{"formula": "wurtzite gallium(III) nitride", "case": "Mn-Ca pair (Mn_Ga–Ca_Ga), charge 0, spin 3/2, about Cs symmetry, nucleus: Ga with 4 N at 1.94 to 2.03 Å, 3.15 Å from the atom with the most spin", "xc": "r²SCAN on HSE06 geometries", "remark": "the isotropic part lacks core polarization; in a test radical the isotropic part was over 25% off the all-electron value", "isotropic ⁶⁹Ga hyperfine coupling a [MHz]": 18.7, "axial ⁶⁹Ga hyperfine coupling b (A∥ = a + 2b) [MHz]": 1.01}
{"formula": "zinc-blende GaAs", "sg": "F-43m", "case": "N on As's site next to Sn on Ga's site, charge 0, spin 1/2, about C3v symmetry, nucleus: Ga with 4 As at 2.45 to 2.47 Å, 5.95 Å from the atom with the most spin, mean of 3 alike", "xc": "r²SCAN on HSE06 geometries", "remark": "a mean over unlike nuclei or directions; the isotropic part lacks core polarization; in a test radical the isotropic part was over 25% off the all-electron value", "isotropic ⁶⁹Ga hyperfine coupling a [MHz]": 37.9, "axial ⁶⁹Ga hyperfine coupling b (A∥ = a + 2b) [MHz]": 1.19}
{"formula": "beta-Ga2O3", "sg": "C2/m", "case": "S on O's site, charge +1, spin 1/2, on the O site with 3 Ga at a mean 1.91 Å, about C1 symmetry, nucleus: Ga with 4 O at 1.82 to 1.87 Å, 2.98 Å from the atom with the most spin", "xc": "r²SCAN on HSE06 geometries", "remark": "this charge is never the stable one; the isotropic part lacks core polarization; in a test radical the isotropic part was over 25% off the all-electron value", "isotropic ⁶⁹Ga hyperfine coupling a [MHz]": -36.0, "axial ⁶⁹Ga hyperfine coupling b (A∥ = a + 2b) [MHz]": -0.96}